Simulation summary

compound & space group & theory & elastic constant (C44) [GPa] & elastic constant (C55) [GPa] & elastic constant (C66) [GPa] \\
\hline
LaFe2In & Pmma & DFT-r2SCAN & 36.2 & 3.3 & 67.2 \\